ωB97M-V//ωB97X-D3(BJ) gives the gas-phase dissociation Nb(OEt)5 → Nb(OEt)4 + OEt (remark: not checked against measurements; a structure keeps a stray imaginary mode) a bond dissociation energy at 0 K of 3.76 eV.

B2GP-PLYP-D3(BJ)//ωB97X-D3(BJ) predicts that the gas-phase dissociation Mo(NtBu)2Me → Mo(NtBu)2 + CH3 (remark: not checked against measurements; a ground state's spin is unsure) has a bond dissociation energy at 0 K of 3.05 eV.

B2GP-PLYP-D3(BJ)//ωB97X-D3(BJ) gives the gas-phase dissociation Ru(allyl)I(CO)2 → Ru(allyl)I(CO) + CO (remark: not checked against measurements) a bond dissociation energy at 0 K of 1.32 eV.

B2GP-PLYP-D3(BJ)//ωB97X-D3(BJ) gives the gas-phase dissociation GaMe(Me-amd) → GaMe + Me-amd (Me-amd: N,N'-dimethylacetamidinato) (remark: not checked against measurements) a bond dissociation energy at 0 K of 2.45 eV.

ωB97M-V//ωB97X-D3(BJ) gives the dissociation of gaseous AlCl3(NH3) into AlCl3 and NH3 (remark: not checked against measurements) a bond dissociation energy at 0 K of 1.57 eV.

r2SCAN-D4//ωB97X-D3(BJ) gives the reaction CHCl2Br(g) → CHClBr(g) + Cl(g) (remark: not checked against measurements) a bond dissociation energy at 0 K of 3.00 eV.

CCSD(T)//ωB97X-D3(BJ) predicts that the gas-phase dissociation InEt3 → InEt2 + C2H5 (remark: not checked against measurements) has a bond dissociation energy at 0 K of 2.48 eV.

r2SCAN-D4//ωB97X-D3(BJ) gives the reaction GaF2Br(g) → GaFBr(g) + F(g) (remark: not checked against measurements) a bond dissociation energy at 0 K of 5.05 eV.

B2GP-PLYP-D3(BJ)//ωB97X-D3(BJ) gives the gas-phase dissociation Mo(NtBu)Br → MoBr + NtBu (remark: not checked against measurements) a bond dissociation energy at 0 K of 4.89 eV.

PBE0-D3(BJ)//ωB97X-D3(BJ) gives the gas-phase dissociation GeMe3Cl → GeMe2Cl + CH3 (remark: not checked against measurements) a bond dissociation energy at 0 K of 3.32 eV.

CCSD(T)//ωB97X-D3(BJ) gives the dissociation of gaseous SiCl2(SH) into SiCl2 and SH (remark: not checked against measurements) a bond dissociation energy at 0 K of 1.96 eV.

PBE0-D3(BJ)//ωB97X-D3(BJ) gives the reaction RuOI2(g) → RuI2(g) + O(g) (remark: not checked against measurements; a ground state's spin is unsure) a bond dissociation energy at 0 K of 4.22 eV.

ωB97M-V//ωB97X-D3(BJ) predicts that the gas-phase dissociation Ge(NMe2) → Ge + NMe2 (remark: not checked against measurements; an atom's spin-orbit lowering may be too small) has a bond dissociation energy at 0 K of 3.13 eV.

B2GP-PLYP-D3(BJ)//ωB97X-D3(BJ) gives the dissociation of gaseous AlCl(OSiH3) into AlCl and SiH3O (remark: not checked against measurements) a bond dissociation energy at 0 K of 3.80 eV.

r2SCAN-D4//ωB97X-D3(BJ) gives the gas-phase dissociation Hf(NMe2)2(OH)2 → Hf(NMe2)2(OH) + OH (remark: not checked against measurements) a bond dissociation energy at 0 K of 5.54 eV.

r2SCAN-D4//ωB97X-D3(BJ) predicts that the gas-phase dissociation nPr → C2H4 + CH3 (parent molecule: propyl radical) (remark: not checked against measurements) has a bond dissociation energy at 0 K of 1.07 eV.

PBE0-D3(BJ)//ωB97X-D3(BJ) gives the gas-phase dissociation MgClI → MgI + Cl (remark: not checked against measurements) a bond dissociation energy at 0 K of 4.57 eV.

ωB97M-V//ωB97X-D3(BJ) predicts that the gas-phase dissociation TaS → Ta + S (remark: not checked against measurements; includes a large, rough spin-orbit shift; a ground state's spin is unsure; an atom's spin-orbit lowering may be too small) has a bond dissociation energy at 0 K of 5.23 eV.

CCSD(T)//ωB97X-D3(BJ) predicts that the reaction MnO2(g) → MnO(g) + O(g) (remark: not checked against measurements; some of this molecule's thresholds have a large triples correction; spin-contaminated) has a bond dissociation energy at 0 K of 4.44 eV.

B2GP-PLYP-D3(BJ)//ωB97X-D3(BJ) predicts that the dissociation of gaseous GeO(OH)2 into GeO(OH) and OH (remark: not checked against measurements) has a bond dissociation energy at 0 K of 4.10 eV.

ωB97M-V//ωB97X-D3(BJ) predicts that the gas-phase dissociation SnMe(NMe2)3 → Sn(NMe2)3 + CH3 (remark: not checked against measurements) has a bond dissociation energy at 0 K of 2.73 eV.

PBE0-D3(BJ)//ωB97X-D3(BJ) predicts that the gas-phase dissociation SiF(OH)2 → Si(OH)2 + F (remark: not checked against measurements) has a bond dissociation energy at 0 K of 4.56 eV.

ωB97M-V//ωB97X-D3(BJ) predicts that the gas-phase dissociation MoCpCl(CO) → MoCpCl + CO (remark: not checked against measurements) has a bond dissociation energy at 0 K of 1.26 eV.

PBE0-D3(BJ)//ωB97X-D3(BJ) gives the gas-phase dissociation MoCl4(OiPr) → MoCl3(OiPr) + Cl (remark: not checked against measurements) a bond dissociation energy at 0 K of 2.41 eV.